- ordered ZnHf0.5Ti0.5N2 in Pc: r²SCAN K0 193 GPa